Computed values

| Formula | Space group | Functional | Result |
|---|---|---|---|
| trigonal PuCrZnO6 | P-31c | r2SCAN+U | Bader partial charge averaged over Zn sites 1.46 e; Bader partial charge averaged over Cr sites 1.90 e; Bader partial charge averaged over Pu sites 2.71 e; Bader partial charge averaged over O sites -1.01 e |
| Hf3Ir2Ga3 | P-62m | r2SCAN meta-GGA | Bader partial charge averaged over Hf sites 1.68 e; Bader partial charge averaged over Ir sites -1.91 e; Bader partial charge averaged over Ga sites -0.40 e |
| Y2SnF8 | C2/m | r2SCAN meta-GGA | Bader partial charge averaged over Y sites 2.41 e; Bader partial charge averaged over Sn sites 1.70 e; Bader partial charge averaged over F sites -0.81 e |
| Sc8IrIn3 | P63mc | r2SCAN meta-GGA | Bader partial charge averaged over Sc sites 1.36 e; Bader partial charge averaged over Ir sites -3.67 e; Bader partial charge averaged over In sites -2.40 e |
| orthorhombic IrF4 | P2_12_12_1 | r2SCAN meta-GGA | Bader partial charge averaged over Ir sites 2.18 e; Bader partial charge averaged over F sites -0.55 e |
| monoclinic Sc5YSb6 | C2/m | r2SCAN+rVV10 | Bader partial charge averaged over Y sites 1.70 e; Bader partial charge averaged over Sc sites 1.59 e; Bader partial charge averaged over Sb sites -1.60 e |
| tetragonal AuPt3Sr2Ge4 | P-4m2 | r2SCAN meta-GGA | Bader partial charge averaged over Sr sites 1.43 e; Bader partial charge averaged over Pt sites -1.10 e; Bader partial charge averaged over Au sites -0.67 e; Bader partial charge averaged over Ge sites 0.28 e |
| monoclinic MgCl2·2H2O | C2/m | r2SCAN+rVV10 | Bader partial charge averaged over Mg sites 1.76 e; Bader partial charge averaged over O sites -1.30 e; Bader partial charge averaged over H sites 0.63 e; Bader partial charge averaged over Cl sites -0.83 e |
| tetragonal Rh4NiCr3 | I4/mmm | r2SCAN meta-GGA | Bader partial charge averaged over Cr sites 0.86 e; Bader partial charge averaged over Ni sites 0.00 e; Bader partial charge averaged over Rh sites -0.65 e |
| spinel Co3Se4 | Fd-3m | r2SCAN meta-GGA | Bader partial charge averaged over Co sites 0.63 e; Bader partial charge averaged over Se sites -0.47 e |
| hexagonal FeMn3N3 | P6_3/mmc | r2SCAN meta-GGA | Bader partial charge averaged over Mn sites 1.27 e; Bader partial charge averaged over Fe sites 0.85 e; Bader partial charge averaged over N sites -1.55 e |
| TaBO4 | I41/amd | r2SCAN meta-GGA | Bader partial charge averaged over Ta sites 3.09 e; Bader partial charge averaged over B sites 2.45 e; Bader partial charge averaged over O sites -1.39 e |
| orthorhombic ZrSc5Y2 | Pbam | r2SCAN meta-GGA | Bader partial charge averaged over Y sites 0.68 e; Bader partial charge averaged over Sc sites 0.25 e; Bader partial charge averaged over Zr sites -2.60 e |
| tetragonal InZr6Mg | P4/mmm | r2SCAN meta-GGA | Bader partial charge averaged over Mg sites 1.42 e; Bader partial charge averaged over Zr sites 0.01 e; Bader partial charge averaged over In sites -1.50 e |
| orthorhombic Sn2AgLa | Cmcm | r2SCAN meta-GGA | Bader partial charge averaged over La sites 1.50 e; Bader partial charge averaged over Ag sites -0.61 e; Bader partial charge averaged over Sn sites -0.44 e |
| triclinic C18H10F8 | P-1 | r2SCAN+rVV10 | Bader partial charge averaged over C sites 0.26 e; Bader partial charge averaged over H sites 0.08 e; Bader partial charge averaged over F sites -0.68 e |
| Ba2CaGa2O6 | I4/mmm | r2SCAN meta-GGA | Bader partial charge averaged over Ba sites 1.53 e; Bader partial charge averaged over Ca sites 1.60 e; Bader partial charge averaged over Ga sites 1.88 e; Bader partial charge averaged over O sites -1.41 e |
| Ba3Pt2Sb4 | C2/m | r2SCAN+rVV10 | Bader partial charge averaged over Ba sites 1.32 e; Bader partial charge averaged over Pt sites -1.12 e; Bader partial charge averaged over Sb sites -0.43 e |
| triclinic C9H13N4NdO9 | P-1 | r2SCAN+rVV10 | Bader partial charge averaged over Nd sites 2.39 e; Bader partial charge averaged over C sites 0.49 e; Bader partial charge averaged over O sites -1.28 e; Bader partial charge averaged over N sites -0.47 e; Bader partial charge averaged over H sites 0.51 e |
| hexagonal RhSb | P6_3/mmc | r2SCAN meta-GGA | Bader partial charge averaged over Rh sites -0.50 e; Bader partial charge averaged over Sb sites 0.50 e |
| orthorhombic IrLaB | Cmce | r2SCAN meta-GGA | Bader partial charge averaged over La sites 1.53 e; Bader partial charge averaged over Ir sites -1.36 e; Bader partial charge averaged over B sites -0.17 e |
| monoclinic C14H10N2Se | C2/c | r2SCAN+rVV10 | Bader partial charge averaged over C sites 0.03 e; Bader partial charge averaged over H sites 0.06 e; Bader partial charge averaged over N sites -0.74 e; Bader partial charge averaged over Se sites 0.48 e |
| triclinic C16H8Br6IS12 | P-1 | r2SCAN+rVV10 | Bader partial charge averaged over C sites -0.22 e; Bader partial charge averaged over H sites 0.09 e; Bader partial charge averaged over S sites 0.28 e; Bader partial charge averaged over I sites 0.16 e; Bader partial charge averaged over Br sites -0.11 e |
| tetragonal Zr3Mg5 | P4/mmm | r2SCAN meta-GGA | Bader partial charge averaged over Mg sites 0.16 e; Bader partial charge averaged over Zr sites -0.27 e |